When an interstitial Cr atom in ordered Mg0.5Zn0.5Se (No. 115) (an ordered alloy) is calculated with r2SCAN+rVV10, the Bader charge of the Cr atom in charge state +3 is 1.24 e, the Bader charge of the Cr atom in charge state +2 is 1.07 e, the Bader charge of the Cr atom in charge state +1 is 0.75 e and the Bader charge of the Cr atom in charge state 0 is 0.74 e.